Calculated properties

SnSi3 [Pmmn], neutral Sn vacancy, 32-atom cell, Sn-rich; HSE06 (remark: doubtful: it includes the strain energy of another functional's geometry); defect formation enthalpy ΔHf 3.76 eV
orthorhombic IrSiY(010) slab [Pnma, no. 62], 4.2-Å-thick slab; HSEsol; calculated energy band gap 0.00 eV [lab value: bulk IrSiY (Pnma): band gap 0 eV (a metal, no gap)]
CeH2O6P2, isolated sheet; HISS; calculated max. energy gap near EF 4.311 eV; calculated E_LUMO − E_HOMO 4.311 eV
zinc blende BeTe, Cl substitutional on Te, 1 out of 27; HSE06; calculated max. energy gap near EF 2.526 eV; calculated E_LUMO − E_HOMO 0.000 eV [lab value: undoped BeTe (F-43m): band gap 2.8 eV]
monoclinic BiNSr2Zn(010) slab [P2_1/m, no. 11], 8.4-Å-thick slab; PBEsol; CBM depth below vacuum 2.93 eV
monoclinic HfPt4S4Se6 [C2/m, no. 12], isolated sheet, 1 monolayer; optB88-vdW (remark: doubtful: it includes the strain energy of another functional's geometry); enthalpy of formation -0.57 eV per atom
tetragonal scheelite BiVO4 [I41/a], Ir substituting for V, 1 in 4; DD-r2SCANH (remark: doubtful: the moment doesn't fit the electron count, so bands are partly filled on this k-mesh); calculated max. energy gap near EF 0.324 eV; calculated E_LUMO − E_HOMO 0.000 eV; net spin magnetic moment per cell 1.248 Bohr magnetons; highest spin magnetic moment among all atomic sites 0.716 Bohr magnetons
monoclinic Cr15Sb [Cm, no. 8], middle one of the dopant pairs; PBEsol (remark: doubtful: the cell, or its vacuum, may be too small for this result); defect–defect interaction energy (negative if attractive) -0.244 eV
tetragonal As2BaRuTa [I-4m2, no. 119], Si substitutional on As, 1 out of 10; PBEsol; substitutional energy 0.64 eV
monoclinic C5GeSi5Sn [P2, no. 3], P substitutional on Si (next to 4 C), 1 out of 10; r2SCAN; unit cell dimension a 4.690 angstrom; b lattice parameter 4.681 angstrom; cell parameter along the c axis 7.254 angstrom; doped-site bond distance d_avg, averaged over the 4 nearest neighbours 1.843 angstrom; relative variation of the volume per atom -0.849 %
VIr3 [Pm-3m], Mn substituting for Ir, 1 in 24; r2SCAN; density of states within about 0.4 eV of the Fermi energy 0.601 states/eV per atom; near-EF spin polarization -14.95 %; net spin magnetic moment per cell 1.989 Bohr magnetons; highest spin magnetic moment among all atomic sites 3.217 Bohr magnetons
tetragonal CoRu3Si5W [P4mm, no. 99]; r2SCAN; average volume per atom 12.3 A^3/atom
Cu2Sb-type AlGeMn [P4/nmm, no. 129], Si substitutional on Mn, Si doping level: 25%; PBEsol; density of states within about 0.4 eV of the Fermi energy 0.593 states/eV per atom; near-EF spin polarization -41.68 %; net spin magnetic moment per cell 3.149 Bohr magnetons; highest spin magnetic moment among all atomic sites 1.628 Bohr magnetons
monoclinic Ge3SSe4Sn2 [Cm, no. 8], Sb substitutional on Sn (next to 6 Se), 1 out of 6; r2SCAN (remark: doubtful: it includes the strain energy of another functional's geometry); substitutional energy 1.15 eV
Pt4NiAu [P4/mmm]; WC (remark: doubtful); near-EF spin polarization -17.69 %
monoclinic AlBa2PSi(010) slab [P2_1/m, no. 11], 17.3-Å-thick slab; r2SCAN+D3(BJ); surface energy σ 0.86 J/m²